- tetragonal Cu2ZnGeS4(110) on cubic Xe(110): r2SCAN+rVV10 with HSE06 band edges valence band offset Ev(Cu2ZnGeS4) − Ev(Xe) 2.40 eV, conduction band offset Ec(Cu2ZnGeS4) − Ec(Xe) -2.91 eV